Q: What does PBEsol give for Hf substituting for Bi (3-fold site) in CaBi2TiO6 in R3 (1 in 6) (remark: doubtful: two programs disagree under PBEsol)?
A: The ΔE_sub is -4.87 eV.

Task: estimate the PBEsol result for a Hf atom occupying a La lattice site (HfLa) in NiRu₃La₂ in R3̄m (1 out of 8).
Answer: ΔE_sub -0.13 eV

Q: What does optB88-vdW give for a Ta atom occupying a Ti lattice site (TaTi) in Pt₇Ti in C2/m (1 out of 4) (remark: doubtful: it includes the strain energy of another functional's geometry)?
A: The ΔE_sub is 0.49 eV.

Q: What does r2SCAN give for a Pb atom occupying an Ag lattice site (PbAg) (site 2 of 2) in SnAg₂MgSe₄ in I4̄ (1 out of 8)?
A: The ΔE_sub is 0.53 eV.

Q: What does PBEsol give for a Cd atom occupying an In lattice site (CdIn) in In₂Ir₂Sr in I4/mmm (1 out of 10)?
A: The ΔE_sub is 0.54 eV.

Q: What does rev-vdW-DF2 give for a Pt atom occupying a Cu lattice site (PtCu) in CuNiSc in I4mm (1 out of 9) (remark: doubtful: it includes the strain energy of another functional's geometry)?
A: The ΔE_sub is -1.13 eV.

Q: What does LDA give for a Ge atom occupying an Al lattice site (GeAl) (site 3 of 4) in ordered Sc₀.₅Al₀.₅N in Pm (1 out of 8) (remark: doubtful: it includes the strain energy of another functional's geometry)?
A: The ΔE_sub is 3.68 eV.

Q: What does r2SCAN give for a Ta atom occupying a Sc lattice site (TaSc) in Ni₂ScP₂ in P3̄m1 (1 out of 6)?
A: The ΔE_sub is 1.51 eV.